Computed values

According to r2SCAN, Y₂(CO₃)₂(SO₄) [P2₁2₁2] has a volume of 14 Å³/atom.